RPBE ΔSCF on r2SCAN+rVV10 geometries predicts that a surface Ru atom (bonded to 9 Ru, and to N of the adsorbate; 0.1 Å above the adsorbate-free surface's top heavy atom; one of 2 alike) beside intact adsorbed Ta(NMe2)5 on adsorbate-free Ru(0001) (θ = 0.99 nm⁻²) (remark: its lab check passed, but had no case like this; at best metastable, as a reacted form is lower) has an EB(Ru 3d5/2) (EF = 0, calibrated to one experimental line) of 279.79 eV and a ΔBE(Ru 3d5/2) vs. the substrate peak of -0.20 eV.
PW6B95-D3(BJ)//ωB97X-D3(BJ) gives the gas-phase ligand exchange MoOCl3 + Al(CH3)3 → MoO(CH3)Cl2 + Al(CH3)2Cl (remark: not checked against measurements) a ΔrH(298 K) of -76.0 kJ mol⁻¹.
PBE0-D3(BJ)//ωB97X-D3(BJ) gives the gas-phase dissociative ionization e⁻ + WCl5(NHMe) → WCl5 + NHMe⁺ (rearranged) + 2 e⁻ (remark: not checked against measurements) an Eth (thermochemical, 0 K) of 8.29 eV.
r2SCAN on r2SCAN+rVV10 geometries predicts that a Cl atom (bonded to H) of gaseous hydrogen chloride (HCl) (free gas-phase molecule) has an initial-state Bader charge of Cl (no core hole) of -0.34 e and a final-state partial charge on Cl from Bader analysis, including the charge of the core hole of 0.32 e.
r2SCAN-D4//ωB97X-D3(BJ) gives the gas-phase dissociative ionization e⁻ + NH2Cl → NHCl⁺ + H + 2 e⁻ (remark: not checked against measurements; a ground state's spin is unsure) an Eth (thermochemical, 0 K) of 13.99 eV.
PBEsol on r2SCAN+rVV10 geometries predicts that wurtzite Al0.796Sc0.204N, 180° domain wall, (21-30) wall plane (IDB* wall with one kink per 2.5 unit cells, moving by kink propagation, one random alloy configuration with 216 sites) (remark: not checked against measurements) has an areal energy density of the domain wall of 215 mJ/m².
rev-vdW-DF2 on r2SCAN+rVV10 geometries gives the reaction B-N + H2 → B-H + H-N of one molecule with one B-N bond in sp²-hybridized amorphous BN (attack on B bonded to 3 N, cleaving one typical 1.44 Å bond to N that links 3 B, at 110° and 119° to that bond) (remark: not checked against measurements; the glass is a bond-switching model) an energy of the molecular precursor state relative to the gas-phase molecule plus the empty glass of -0.05 eV.
ωB97M-V//PBE0-D3(BJ) predicts that the gas-phase reaction Si(NEt2)4 + NH3 → Si(NH2)(NEt2)3 + HNEt2 (remark: not checked against measurements) has a ΔH_rxn at 298 K of 6.4 kJ mol⁻¹, a ΔrG (298 K, 1 bar) of -15 kJ mol⁻¹, a ΔrG (500 K, 1 bar) of -29 kJ mol⁻¹ and a ΔrG (700 K, 1 bar) of -42 kJ mol⁻¹.